Relaxed structures from a DFT study of these cases:
- an O vacancy with added 2 H near the interface of amorphous Al2O3 on ZnO(11-20)
- an O vacancy near the interface of amorphous Al2O3 on ZnO(11-20)

They can include metastable forms and reference structures, such as a clean host or a free molecule. Learned potentials proposed many of the starting structures, and made any amorphous part.

A periodic cell (Al50H2O138Zn64, charge +2), relaxed in r2SCAN:
254
Lattice="11.2082 0 0 0 10.4233 0 0 0 24.4161" pbc="T T T"
Zn 7.545 2.702 0.25
O 3.94 7.166 0.51
O 9.676 1.751 0.574
Zn 3.829 5.166 0.618
O 7.566 10.063 0.599
Zn 9.559 10.215 0.594
O 1.867 4.62 0.74
O 7.559 4.621 0.668
O 3.788 2.085 0.84
Zn 1.869 2.624 0.783
O 9.468 7.285 0.838
Zn 1.99 7.915 0.773
Zn 7.636 7.954 0.84
O 1.998 9.819 0.781
Zn 3.741 0.078 0.94
Zn 9.313 5.258 0.947
O 6.729 2.091 2.174
Zn 6.648 5.204 2.234
Zn 6.73 0.136 2.309
Zn 10.348 2.523 2.25
O 4.737 4.652 2.279
Zn 4.826 7.804 2.256
O 4.881 9.795 2.332
O 10.386 9.774 2.341
Zn 1.036 10.399 2.336
O 1.039 1.965 2.373
Zn 4.887 2.686 2.391
O 10.413 4.521 2.369
O 1.124 7.179 2.425
O 6.682 7.201 2.358
Zn 10.479 7.818 2.435
Zn 1.042 5.227 2.461
Zn 7.619 2.623 3.838
O 3.906 1.961 3.935
O 9.476 1.96 3.922
O 7.588 4.595 3.911
Zn 3.879 5.225 3.948
O 3.91 7.201 3.907
O 7.615 9.786 3.898
Zn 2.028 2.564 3.966
O 2.03 4.545 3.997
Zn 9.463 5.167 3.991
O 9.488 7.147 4.003
Zn 2.045 7.832 4.02
Zn 7.622 7.8 3.967
O 2.029 9.802 3.971
Zn 3.905 10.399 3.95
Zn 9.481 10.405 3.957
O 6.712 1.951 5.493
Zn 4.845 2.579 5.544
Zn 10.432 2.557 5.528
Zn 6.694 5.184 5.537
Zn 4.838 7.786 5.546
Zn 6.708 10.393 5.531
O 1.093 1.942 5.591
O 10.434 4.536 5.592
O 4.823 4.56 5.558
Zn 1.092 5.17 5.607
O 1.1 7.148 5.621
O 6.701 7.159 5.598
Zn 10.436 7.773 5.601
O 4.842 9.761 5.558
O 10.425 9.753 5.577
Zn 1.083 10.387 5.578
Zn 7.658 2.546 7.095
O 3.914 1.932 7.162
O 9.521 1.913 7.175
Zn 2.046 2.553 7.19
O 2.041 4.53 7.223
O 7.643 4.526 7.159
Zn 9.513 5.149 7.207
Zn 3.904 5.166 7.177
O 3.912 7.141 7.184
O 9.511 7.126 7.234
Zn 2.042 7.766 7.226
Zn 7.644 7.761 7.2
O 2.031 9.743 7.194
O 7.639 9.736 7.155
Zn 3.897 10.375 7.154
Zn 9.506 10.355 7.205
O 6.739 1.907 8.745
Zn 4.876 2.555 8.742
Zn 6.716 5.142 8.748
O 1.141 1.924 8.846
Zn 10.476 2.509 8.764
O 4.844 4.537 8.825
O 10.446 4.489 8.842
Zn 1.103 5.128 8.828
Zn 10.471 7.744 8.824
Zn 4.843 7.76 8.791
O 4.843 9.732 8.771
O 10.437 9.72 8.844
Zn 6.71 10.346 8.763
Zn 1.089 10.366 8.789
O 1.124 7.105 8.868
O 6.717 7.116 8.864
Zn 7.74 2.477 10.287
Zn 3.86 10.365 10.338
O 9.594 1.836 10.429
O 3.975 1.929 10.371
Zn 2.106 2.514 10.446
O 7.673 4.466 10.382
Zn 9.541 5.108 10.447
Zn 3.87 5.155 10.398
O 3.925 7.127 10.438
Zn 7.702 7.751 10.413
O 2.002 9.72 10.401
O 7.672 9.712 10.377
O 2.013 4.511 10.482
O 9.548 7.077 10.452
Zn 2.037 7.755 10.461
Zn 9.567 10.249 10.52
Zn 10.655 2.404 11.946
Zn 6.674 5.153 11.858
O 4.877 9.754 11.922
O 6.8 1.902 11.997
Zn 4.859 2.507 12.014
Zn 6.752 10.241 12.032
O 1.293 1.806 12.148
O 10.45 4.388 12.137
O 4.846 4.53 12.098
Zn 1.175 5.129 12.148
Zn 4.847 7.769 12.057
Zn 1.128 10.236 12.109
O 6.747 7.081 12.224
O 1.144 7.156 12.236
O 10.441 9.591 12.226
Zn 10.263 7.502 12.254
O 2.599 9.441 13.207
O 7.983 9.323 13.274
O 9.295 1.619 13.391
O 3.732 1.651 13.353
Al 7.714 2.437 13.401
O 2.42 4.225 13.437
O 7.814 4.285 13.365
O 3.715 6.812 13.402
Al 2.235 7.777 13.546
Al 4.098 10.35 13.51
Al 3.982 5.062 13.618
Al 7.866 7.578 13.551
Al 2.171 2.411 13.746
Al 9.864 4.895 13.753
Al 9.53 10.07 13.811
H 7.494 4.585 14.242
O 0.557 2.904 14.377
O 0.22 5.602 14.417
O 5.485 10.001 14.453
O 11.078 0.258 14.573
O 6.747 1.997 14.771
Al 10.392 1.953 14.847
O 4.947 4.292 14.891
O 9.517 3.764 15.106
O 1.324 8.152 15.09
O 9.867 8.348 15.057
O 7.503 7.109 15.236
Al 6.8 0.235 15.33
Al 1.352 4.358 15.291
Al 11.163 7.07 15.315
O 8.593 0.097 15.478
O 2.48 0.437 15.618
Al 1.06 9.92 15.648
O 2.767 5.574 15.732
O 2.549 3.008 15.754
H 10.168 8.961 15.768
Al 6.1 3.14 15.954
Al 3.783 4.18 16.308
O 6.92 4.744 16.337
O 4.955 7.702 16.291
Al 6.2 6.406 16.449
O 10.197 1.849 16.615
Al 8.698 7.441 16.584
O 10.252 6.555 16.72
Al 3.176 1.52 16.84
Al 10.096 3.599 16.791
O 4.644 2.698 16.947
O 0.452 4.398 16.883
Al 3.454 6.785 16.978
O 6.359 10.389 17.011
Al 9.45 0.232 17.091
O 11.125 9.739 17.114
O 7.229 2.527 17.308
O 4.656 5.432 17.453
Al 5.037 9.126 17.584
O 1.738 6.869 17.716
O 8.83 8.862 17.662
O 3.933 0.068 17.808
O 7.351 6.877 17.775
Al 7.494 4.17 17.904
O 9.219 4.341 18.142
Al 0.239 5.917 18.052
Al 6.98 1.094 18.277
O 2.158 1.618 18.392
O 3.915 7.902 18.419
O 8.674 0.725 18.64
O 2.835 4.185 18.788
Al 11.093 9.033 18.818
Al 7.64 8.274 18.884
Al 4.556 4.518 19.034
Al 1.365 3.062 19.103
O 10.7 7.306 19.134
O 6.162 9.22 19.14
Al 2.839 0.163 19.177
O 6.312 4.136 19.211
Al 2.384 7.697 19.158
O 1.631 9.276 19.248
O 10.903 2.382 19.399
O 0.426 4.739 19.418
Al 9.998 3.936 19.779
O 6.274 1.476 19.946
Al 9.703 1.256 20.108
O 10.4 9.945 20.166
O 8.647 2.777 20.285
O 2.19 6.66 20.476
O 8.151 7.763 20.47
Al 5.697 10.281 20.508
Al 6.981 3.115 20.573
O 3.899 10.312 20.646
Al 2.361 4.832 20.679
Al 9.788 6.98 20.671
O 1.858 3.053 20.846
O 4.224 4.761 20.759
O 9.493 5.237 20.898
O 6.882 4.401 21.801
O 11.05 7.676 21.758
O 6.652 9.657 21.847
O 1.384 0.18 22.008
O 10.128 1.153 21.96
Al 10.891 9.906 21.951
Al 5.294 5.098 22.117
O 5.462 6.858 22.134
Al 1.608 7.108 22.149
Al 7.106 7.798 22.125
Al 1.671 1.985 22.19
O 1.834 5.283 22.353
Al 3.129 10.119 22.354
Al 8.673 4.949 22.519
O 2.937 8.281 22.526
O 3.313 1.577 22.719
O 8.514 6.815 22.735
O 8.786 3.287 23.066
Al 10.121 2.26 23.355
Al 4.583 7.93 23.413
O 10.175 9.23 23.448
O 0.675 2.786 23.461
O 4.619 4.176 23.49
O 6.138 1.581 23.608
O 10.297 5.321 23.588
Al 10.234 7.378 23.566
O 4.525 9.813 23.57
Al 6.369 10.168 23.621
Al 4.565 2.398 23.672
Al 0.842 5.073 23.762
O 6.402 8.245 23.813
O 0.875 6.986 23.908

A periodic cell (Al50H2O138Zn64, charge +2), relaxed in r2SCAN:
254
Lattice="11.2082 0 0 0 10.4233 0 0 0 24.4161" pbc="T T T"
Zn 7.551 2.708 0.25
O 3.946 7.172 0.503
O 9.679 1.757 0.578
Zn 3.836 5.171 0.618
O 7.572 10.065 0.599
Zn 9.563 10.221 0.598
O 7.564 4.62 0.682
O 3.79 2.085 0.835
Zn 1.874 2.629 0.796
O 1.876 4.627 0.751
O 9.471 7.288 0.832
Zn 1.997 7.915 0.787
Zn 7.638 7.953 0.833
O 2.004 9.816 0.798
Zn 3.747 0.078 0.931
Zn 9.319 5.259 0.936
O 6.729 2.084 2.179
Zn 6.65 5.2 2.242
Zn 6.733 0.13 2.309
Zn 10.351 2.52 2.255
O 4.74 4.646 2.28
Zn 4.829 7.801 2.255
O 4.883 9.79 2.328
O 10.389 9.77 2.345
Zn 1.039 10.395 2.348
O 1.042 1.961 2.381
Zn 4.888 2.679 2.39
O 10.415 4.518 2.364
O 1.125 7.175 2.436
O 6.684 7.197 2.354
Zn 10.48 7.814 2.431
Zn 1.044 5.223 2.466
Zn 7.621 2.61 3.84
O 3.908 1.947 3.935
O 9.479 1.948 3.926
O 7.593 4.582 3.913
Zn 3.882 5.212 3.947
O 3.913 7.189 3.907
O 7.618 9.772 3.897
Zn 3.907 10.385 3.946
Zn 2.031 2.55 3.976
O 2.035 4.531 3.997
Zn 9.467 5.154 3.987
O 9.491 7.135 3.999
Zn 2.048 7.82 4.03
Zn 7.624 7.788 3.965
O 2.031 9.789 3.984
Zn 9.483 10.393 3.963
O 6.714 1.931 5.494
Zn 10.436 2.536 5.533
Zn 4.847 2.557 5.545
Zn 6.698 5.165 5.537
Zn 4.839 7.766 5.548
Zn 6.71 10.373 5.529
O 1.097 1.92 5.602
O 4.829 4.538 5.553
O 10.439 4.516 5.587
Zn 1.095 5.15 5.601
O 1.103 7.128 5.634
O 6.703 7.14 5.597
Zn 10.439 7.756 5.596
O 4.844 9.74 5.554
O 10.427 9.735 5.585
Zn 1.085 10.366 5.592
Zn 7.662 2.52 7.096
O 7.643 9.71 7.149
Zn 3.898 10.348 7.149
O 3.916 1.904 7.163
O 9.525 1.888 7.18
Zn 2.047 2.519 7.207
O 2.048 4.499 7.21
O 7.652 4.5 7.154
Zn 3.91 5.134 7.17
Zn 9.519 5.122 7.203
O 3.913 7.11 7.188
O 9.516 7.099 7.227
Zn 2.045 7.733 7.24
Zn 7.649 7.736 7.199
O 2.033 9.708 7.208
Zn 9.509 10.33 7.217
O 6.74 1.881 8.743
Zn 4.875 2.519 8.747
Zn 6.73 5.112 8.742
Zn 10.48 2.465 8.776
O 4.86 4.503 8.813
O 10.449 4.45 8.841
Zn 1.099 5.087 8.8
Zn 4.848 7.726 8.791
Zn 10.475 7.722 8.81
O 4.845 9.697 8.762
Zn 1.089 10.318 8.805
Zn 6.714 10.321 8.756
O 1.144 1.873 8.861
O 1.129 7.064 8.901
O 6.718 7.086 8.862
O 10.437 9.692 8.861
Zn 7.742 2.442 10.289
Zn 3.86 10.317 10.325
O 9.598 1.805 10.438
O 3.972 1.877 10.371
O 2.058 4.415 10.406
O 7.671 4.435 10.386
Zn 3.892 5.124 10.377
Zn 9.537 5.077 10.436
O 9.546 7.043 10.419
Zn 7.697 7.731 10.416
O 1.994 9.665 10.432
O 7.691 9.689 10.353
Zn 2.094 2.397 10.493
O 3.927 7.095 10.454
Zn 2.055 7.71 10.481
Zn 9.583 10.216 10.561
Zn 6.636 5.15 11.828
O 4.913 9.731 11.891
O 6.763 1.885 11.98
Zn 10.63 2.364 11.99
Zn 4.824 2.504 12.015
Zn 1.225 4.865 12.048
Zn 6.792 10.231 12.013
O 4.808 4.52 12.103
Zn 4.88 7.747 12.066
Zn 1.109 10.211 12.144
O 1.274 1.766 12.22
O 10.466 4.393 12.152
O 6.765 7.064 12.206
Zn 10.236 7.484 12.208
O 10.452 9.51 12.26
O 1.149 7.016 12.412
O 7.984 9.288 13.226
O 2.639 9.439 13.196
O 7.736 4.285 13.35
O 3.744 1.644 13.371
O 9.263 1.723 13.374
Al 7.663 2.433 13.385
O 3.759 6.821 13.43
Al 4.147 10.347 13.445
O 2.377 4.226 13.51
Al 3.958 5.056 13.635
H 0.601 6.184 13.591
Al 7.901 7.551 13.56
Al 2.301 7.802 13.618
Al 9.678 4.98 13.671
Al 2.167 2.243 13.99
Al 9.525 9.863 13.963
H 7.398 4.589 14.22
O 0.543 2.922 14.441
O 0.193 5.768 14.426
O 5.478 9.993 14.455
O 11.012 0.279 14.568
O 6.71 2.012 14.771
Al 10.338 1.978 14.807
O 4.93 4.291 14.899
O 9.738 8.261 14.907
O 9.503 3.907 15.075
O 1.332 8.249 15.125
O 7.439 7.116 15.213
Al 6.763 0.263 15.345
Al 1.371 4.384 15.283
Al 11.099 7.287 15.409
O 8.541 0.083 15.475
O 2.314 0.682 15.472
O 2.772 5.624 15.73
Al 0.982 10.004 15.673
O 2.55 3.076 15.81
Al 6.085 3.157 15.965
Al 3.794 4.233 16.336
O 6.886 4.77 16.341
O 4.932 7.731 16.305
Al 6.206 6.45 16.442
Al 8.711 7.578 16.476
O 10.121 1.903 16.566
Al 10.081 3.663 16.736
O 10.23 6.628 16.747
Al 3.145 1.572 16.834
O 0.428 4.484 16.823
O 6.31 0.018 17.025
O 4.632 2.719 16.966
Al 3.448 6.819 17.003
Al 9.464 0.222 17.062
O 11.168 9.829 17.175
O 7.222 2.556 17.302
O 4.643 5.463 17.474
Al 5.02 9.141 17.583
O 3.81 0.022 17.676
O 1.732 6.905 17.721
O 7.358 6.947 17.732
O 8.848 8.915 17.661
Al 7.494 4.201 17.891
Al 0.22 5.957 18.041
O 9.218 4.362 18.122
Al 7.004 1.123 18.274
O 2.169 1.648 18.401
O 3.91 7.925 18.455
O 8.693 0.756 18.623
O 2.84 4.207 18.815
Al 11.088 9.069 18.833
Al 7.654 8.3 18.863
Al 4.564 4.537 19.047
Al 2.828 0.163 19.146
Al 1.365 3.087 19.126
O 6.163 9.246 19.13
O 6.322 4.165 19.211
O 10.712 7.338 19.15
Al 2.371 7.71 19.18
O 1.624 9.289 19.292
O 10.913 2.391 19.402
O 0.411 4.748 19.375
Al 9.997 3.95 19.752
O 6.283 1.499 19.94
Al 9.707 1.273 20.103
O 10.387 9.96 20.189
O 8.653 2.794 20.281
O 2.188 6.656 20.485
O 8.149 7.778 20.457
Al 5.712 10.301 20.501
Al 6.99 3.138 20.565
O 3.909 10.337 20.607
Al 2.394 4.843 20.706
Al 9.79 6.996 20.671
O 4.245 4.762 20.776
O 1.849 3.083 20.866
O 9.501 5.249 20.885
O 6.898 4.414 21.803
O 11.054 7.671 21.77
O 6.658 9.671 21.842
O 1.391 0.197 22.015
O 10.14 1.181 21.967
Al 10.893 9.935 21.96
Al 5.314 5.107 22.131
O 5.469 6.868 22.131
Al 7.112 7.809 22.111
Al 1.677 1.999 22.2
Al 1.613 7.118 22.157
Al 3.141 10.134 22.329
O 1.868 5.297 22.378
Al 8.688 4.96 22.503
O 2.945 8.297 22.511
O 3.328 1.591 22.702
O 8.522 6.825 22.724
O 8.796 3.306 23.075
Al 10.13 2.278 23.363
Al 4.588 7.941 23.405
O 0.687 2.798 23.477
O 4.637 4.182 23.499
O 10.182 9.243 23.451
O 6.147 1.587 23.612
O 10.31 5.332 23.582
Al 10.244 7.387 23.561
O 4.53 9.825 23.557
Al 6.377 10.175 23.618
Al 4.574 2.404 23.671
Al 0.855 5.084 23.772
O 6.408 8.256 23.805
O 0.885 6.997 23.918

A periodic cell (Al50H2O138Zn64, charge +2), relaxed in r2SCAN:
254
Lattice="11.2082 0 0 0 10.4233 0 0 0 24.4161" pbc="T T T"
Zn 7.54 2.72 0.254
O 3.938 7.18 0.507
O 9.684 1.768 0.586
O 7.559 4.646 0.65
Zn 3.824 5.181 0.625
O 7.568 10.079 0.592
Zn 9.561 10.233 0.606
O 3.789 2.089 0.844
Zn 1.875 2.637 0.808
O 1.87 4.628 0.755
O 9.464 7.297 0.838
Zn 1.988 7.92 0.791
Zn 7.633 7.969 0.832
O 1.999 9.823 0.794
Zn 3.741 0.083 0.941
Zn 9.313 5.27 0.956
O 6.734 2.096 2.169
Zn 6.648 5.208 2.224
Zn 6.734 0.14 2.307
Zn 10.355 2.524 2.267
O 4.741 4.651 2.275
O 6.682 7.204 2.345
Zn 4.828 7.807 2.257
O 4.886 9.797 2.328
O 10.39 9.776 2.346
O 1.045 1.962 2.388
Zn 4.89 2.686 2.397
O 10.416 4.521 2.366
O 1.123 7.179 2.439
Zn 10.48 7.821 2.435
Zn 1.042 10.397 2.353
Zn 1.042 5.228 2.474
Zn 7.626 2.613 3.839
O 3.915 1.948 3.938
O 9.483 1.948 3.933
O 7.597 4.584 3.887
Zn 3.885 5.213 3.946
O 3.914 7.19 3.903
O 7.624 9.776 3.885
Zn 2.037 2.549 3.985
O 2.038 4.53 3.996
Zn 9.469 5.154 3.996
O 9.493 7.135 3.998
Zn 2.052 7.821 4.033
Zn 7.628 7.791 3.954
O 2.038 9.79 3.983
Zn 3.913 10.386 3.954
Zn 9.489 10.394 3.97
O 6.721 1.928 5.488
Zn 10.445 2.531 5.543
O 4.834 4.534 5.544
Zn 6.702 5.161 5.516
Zn 4.846 7.762 5.545
Zn 6.718 10.372 5.521
O 1.106 1.915 5.608
Zn 4.855 2.553 5.552
O 10.447 4.51 5.584
Zn 1.101 5.143 5.607
O 1.111 7.123 5.633
O 6.707 7.136 5.576
Zn 10.448 7.751 5.594
O 4.853 9.736 5.555
O 10.44 9.73 5.582
Zn 1.097 10.362 5.599
Zn 7.674 2.509 7.096
O 7.665 4.488 7.113
O 7.663 9.703 7.128
O 3.926 1.893 7.168
O 9.539 1.877 7.189
Zn 2.057 2.509 7.217
O 2.054 4.487 7.21
Zn 3.915 5.124 7.166
Zn 9.53 5.107 7.209
O 3.921 7.101 7.179
O 9.529 7.087 7.222
Zn 2.055 7.723 7.24
Zn 7.664 7.73 7.171
O 2.048 9.699 7.211
Zn 3.913 10.338 7.158
Zn 9.528 10.321 7.222
O 6.756 1.86 8.738
Zn 6.729 5.103 8.699
Zn 6.735 10.305 8.739
Zn 4.893 2.498 8.755
Zn 10.494 2.452 8.789
O 10.474 4.435 8.833
O 4.863 4.481 8.796
Zn 1.122 5.072 8.814
O 6.727 7.076 8.813
Zn 4.861 7.712 8.781
Zn 10.495 7.703 8.8
O 4.863 9.683 8.769
Zn 1.118 10.303 8.82
O 1.16 1.857 8.873
O 1.149 7.051 8.901
O 10.465 9.675 8.859
Zn 7.747 2.448 10.295
O 7.677 4.429 10.29
O 7.728 9.647 10.311
Zn 3.897 10.294 10.348
O 3.992 1.854 10.385
O 2.089 4.402 10.418
Zn 9.543 5.028 10.439
Zn 3.934 5.093 10.385
O 9.577 7.008 10.413
O 3.952 7.068 10.444
Zn 7.717 7.684 10.368
O 2.029 9.644 10.444
O 9.613 1.796 10.456
Zn 2.117 2.386 10.5
Zn 2.085 7.685 10.48
Zn 9.603 10.21 10.552
Zn 6.729 5.067 11.874
O 4.947 9.692 11.919
O 6.772 1.811 11.966
Zn 10.643 2.343 12.014
Zn 4.856 2.466 12.03
Zn 4.919 7.698 12.045
Zn 6.832 10.204 11.961
O 10.509 4.382 12.149
O 4.847 4.489 12.106
Zn 1.241 4.824 12.064
O 6.804 7.031 12.136
Zn 10.359 7.516 12.124
O 1.306 1.754 12.236
Zn 1.16 10.204 12.154
O 10.494 9.52 12.26
O 1.171 7.019 12.384
O 7.898 4.16 13.113
O 8.018 9.258 13.174
O 2.674 9.422 13.237
Al 7.685 2.445 13.349
O 3.793 1.606 13.415
O 9.256 1.593 13.408
O 3.772 6.808 13.435
Al 8.011 7.501 13.432
O 2.412 4.22 13.532
Al 4.202 10.302 13.477
Al 9.484 4.842 13.599
Al 3.998 5.045 13.615
H 0.571 6.117 13.596
Al 2.3 7.78 13.622
Al 9.497 9.928 13.938
Al 2.198 2.215 14.015
O 0.571 2.895 14.444
O 0.196 5.742 14.442
O 5.539 9.904 14.507
O 10.999 0.259 14.604
O 6.696 2.036 14.747
Al 10.346 1.985 14.818
O 4.94 4.364 14.947
O 9.631 8.222 14.924
H 6.456 8.107 15.002
O 9.511 3.82 15.064
O 7.121 7.369 15.083
O 1.278 8.233 15.105
Al 1.365 4.385 15.279
Al 6.753 0.336 15.386
Al 11.045 7.251 15.368
O 8.512 0.043 15.534
O 2.322 0.678 15.49
Al 0.988 9.993 15.682
O 2.558 3.079 15.827
O 2.75 5.631 15.786
Al 6.119 3.25 15.91
O 4.875 7.756 16.338
Al 3.781 4.248 16.366
O 6.925 4.851 16.415
Al 6.097 6.424 16.549
Al 8.746 7.709 16.532
O 10.145 1.905 16.588
Al 10.077 3.666 16.734
Al 3.151 1.59 16.849
O 0.412 4.498 16.825
O 10.194 6.65 16.756
O 4.664 2.755 16.967
Al 3.387 6.838 17.036
O 6.292 0.032 17.059
Al 9.49 0.273 17.086
O 11.18 9.845 17.179
O 7.234 2.565 17.259
O 4.654 5.51 17.508
O 7.339 7.139 17.63
Al 4.989 9.158 17.629
O 3.795 0.044 17.705
O 1.692 6.928 17.747
O 8.967 8.954 17.796
Al 7.513 4.163 17.916
O 9.23 4.367 18.136
Al 0.193 5.962 18.05
Al 6.983 1.165 18.278
O 2.154 1.663 18.403
O 3.866 7.948 18.485
O 8.671 0.799 18.631
O 2.847 4.212 18.784
Al 11.002 9.059 18.823
Al 7.653 8.374 18.898
Al 1.36 3.098 19.126
Al 4.565 4.525 19.055
Al 2.782 0.171 19.159
O 6.328 4.167 19.221
O 10.689 7.317 19.178
Al 2.32 7.738 19.207
O 6.136 9.262 19.159
O 1.564 9.308 19.308
O 10.91 2.394 19.432
O 0.417 4.75 19.384
Al 10.001 3.954 19.773
O 6.263 1.523 19.949
Al 9.691 1.281 20.123
O 10.341 9.96 20.205
O 8.64 2.807 20.287
O 2.175 6.665 20.502
O 8.118 7.764 20.46
Al 5.681 10.329 20.52
Al 6.983 3.149 20.596
O 3.879 10.352 20.618
Al 2.381 4.858 20.712
Al 9.767 6.992 20.702
O 4.234 4.765 20.776
O 1.862 3.094 20.861
O 9.495 5.243 20.907
O 6.883 4.433 21.818
O 11.041 7.675 21.785
O 6.647 9.686 21.843
O 1.373 0.215 22.019
O 10.127 1.19 21.979
Al 10.879 9.943 21.967
Al 5.295 5.119 22.139
O 5.45 6.878 22.136
Al 7.094 7.816 22.118
Al 1.666 2.017 22.2
Al 1.598 7.121 22.175
Al 3.118 10.145 22.343
O 1.856 5.298 22.386
Al 8.675 4.965 22.532
O 2.925 8.308 22.524
O 3.31 1.601 22.716
O 8.52 6.84 22.719
O 8.775 3.299 23.073
Al 10.12 2.289 23.371
Al 4.573 7.953 23.411
O 0.674 2.829 23.471
O 4.62 4.19 23.502
O 10.178 9.252 23.461
O 6.135 1.599 23.604
O 10.294 5.331 23.593
Al 10.24 7.397 23.573
O 4.52 9.835 23.558
Al 6.368 10.188 23.619
Al 4.562 2.413 23.677
Al 0.839 5.066 23.775
O 6.397 8.266 23.806
O 0.873 6.991 23.929
